NbMo2C3 (P-62c); OFR2; average DOS within approximately ±0.4 eV of the Fermi level 0.464 states/eV per atom; energy relative to the composition-weighted average of MoC and NbC in their P-6m2 forms 1.555 meV per atom